DFT (r2SCAN) run on ZnO (wurtzite), Na content 8.33% and Sc content 8.33% of cation sites, stress-free, one quasi-random Zn40Na4Sc4O48 cell, lowest unconstrained path found for polarization reversal in 48 formula units (remark: not checked against measurements; its saddle is one of uniform reversal) finished: switching barrier = 57.3 meV per formula unit
r²SCAN with half a core hole run on amorphous Ga-Zn oxide (Ga:Zn = 2:1), O atom (neighbours Ga at 1.99 Å (which has 5 O), Zn at 1.99 Å (4 O), Ga at 2.02 Å (5 O), Zn at 2.13 Å (4 O)), defect-free, quenched sample 4, 1 eV broadening, energy scale calibrated to ZnO's measured peak (remark: such values missed their lab check; a learned potential made the glass) finished: onset of the O K-edge absorption (where the cross-section reaches 0.25 Mb) = 532.41 eV, centroid of the O K-edge absorption (over 528 to 548 eV) = 538.87 eV, peak energy of the O K-edge absorption (1st of 2 peaks) = 534.7 eV, peak energy of the O K-edge absorption (2nd of 2 peaks) = 543.5 eV